Calculated properties

Within r2SCAN meta-GGA, the C-Pt pair (C_Si–Pt_Si) in diamond cubic Si in Fd-3m (charge -1, Cs but nearly C3v symmetry, local vibrational mode: the highest of 2) is found to have a harmonic isotope shift ν(¹³C) − ν(¹²C) for substitution of the defect C atom of -20.6 cm^-1 and an isotopic shift Δν in the harmonic approximation (³⁰Si relative to ²⁸Si at a site 1.94 Å from the C of the defect) of -2.8 cm^-1.